formula & symmetry & case & experiment & theory & remark & result \\
\hline
FrVTe2(001) surface & C2/c & t_film = 5.6 Å & - & GGA-PBEsol & - & maximum local spin moment 1.974 Bohr magnetons \\
MnAgAl2(110) surface & P4/mmm & t_film = 9.8 Å & - & r2SCAN meta-GGA & - & maximum local spin moment 3.813 Bohr magnetons \\
BaGeOsO6 & P312 & neutral Cu interstitial defect, supercell of 27 atoms & - & r2SCAN meta-GGA & doubtful: differences from other cells or methods may come from unequal k-meshes, smearings or other settings & maximum local spin moment 0.850 Bohr magnetons \\
Ge4Si & I41/amd & neutral Si vacancy, supercell of 50 atoms & - & DFT-LDA & - & maximum local spin moment 0.000 Bohr magnetons \\
RbK2TiCl6 & R-3 & - & - & HSE06 hybrid DFT & - & maximum local spin moment 0.881 Bohr magnetons; K3TiCl6–Rb3TiCl6 mixing energy (R-3 endmembers as reference) 6.008 meV atom⁻¹ \\
In15RuSb16 & I-43m & - & - & HSE06 hybrid DFT & - & maximum local spin moment 0.029 Bohr magnetons \\
Gd2Cl3 (gadolinium sesquichloride) & C2/m & - & Gd2Cl3 (phase not stated): ordered moment = 5.5 μB (single crystal, for Gd, Gd1 site (octahedra bases), not saturated at 14.5 K, neutron diffraction) & CAM-B3LYP & - & maximum local spin moment 7.024 Bohr magnetons \\
FePd2O6 & - & isolated sheet & - & HISS & - & maximum local spin moment 2.223 Bohr magnetons \\
K3CrO8 & I-42m & - & - & SCAN & - & maximum local spin moment 1.249 Bohr magnetons \\
Ni5GeS2 & I4/mmm & Br substituting for S, 1 in 8 & - & HSE06 hybrid DFT & - & maximum local spin moment 0.022 Bohr magnetons \\
Ca2CuF8(100) surface & C2/m & t_film = 13.3 Å & - & r2SCAN meta-GGA & - & maximum local spin moment 0.651 Bohr magnetons \\
CuGaBr4 & I-4 & Te substituting for Br, 1 of 20 replaced & - & r2SCAN meta-GGA & doubtful: the result may have an error that comes from the set-up or the analysis & maximum local spin moment 0.312 Bohr magnetons \\
TbH2O2Cl & P21/m & (010) surface, 5.4 Å film & - & HSE03 & not the ground state & maximum local spin moment 5.888 Bohr magnetons \\
CaIn2SnO6 & R3 & neutral In vacancy (site 1 of 2), supercell of 30 atoms & - & r2SCAN meta-GGA & doubtful: the cell, or its vacuum, may be too small for this result & maximum local spin moment 0.827 Bohr magnetons \\
MnAu3 & - & (0001)-oriented film, approximately 9 Å thick, with Pd on the outermost Au sites & - & GGA-PBEsol & - & maximum local spin moment 4.233 Bohr magnetons \\
monoclinic TbHO2(010) surface & - & t_film = 7.3 Å & - & HSE06 hybrid DFT & - & maximum local spin moment 5.886 Bohr magnetons \\
Rb2ReCl6(111) surface & Fm-3m & t_film = 5.7 Å & - & r2SCAN+D3(BJ) & not the ground state & maximum local spin moment 2.061 Bohr magnetons \\
MoInO4(001) surface & P21/c & t_film = 3.6 Å & - & HSEsol & doubtful: differences from other cells or methods may come from unequal k-meshes, smearings or other settings & maximum local spin moment 0.507 Bohr magnetons \\
UVC2(100) surface & Pnma & t_film = 5.5 Å & - & r2SCAN meta-GGA & doubtful: differences from other cells or methods may come from unequal k-meshes, smearings or other settings & maximum local spin moment 1.789 Bohr magnetons \\
BaNi4O8 & R-3m & - & - & HSE06 hybrid DFT & - & maximum local spin moment 1.714 Bohr magnetons \\
Cs2Sr2PAs & P4mm & Si substituting for As, 25% Si & - & HSE06 hybrid DFT & doubtful: differences from other cells or methods may come from unequal k-meshes, smearings or other settings & maximum local spin moment 0.475 Bohr magnetons \\
HfMnO4 & P2/c & - & - & GGA-PBEsol & not the ground state & maximum local spin moment 2.442 Bohr magnetons \\
UPb2TeO8 & P21/c & neutral O vacancy (site 3 of 4), supercell of 24 atoms & - & GGA-PBEsol & doubtful & maximum local spin moment 1.045 Bohr magnetons \\
rock-salt BaO & Fm-3m & Si substituting for O, 1 in 27 & - & r2SCAN meta-GGA & doubtful & maximum local spin moment 1.075 Bohr magnetons \\